PBE+D3(BJ) predicts that Al3PAs2 in No. 156 (remark: without LO-TO splitting) has a highest optical phonon frequency at Γ of 435 cm⁻¹.